Simulation summary

Formula, Space group, System, Theory, Volume [Å³ per atom]
Ti2Tc2NiPdAl2, "P-4m2, No. 115", superlattice with a 1 + 1 repeat, GGA-PBEsol, 13.7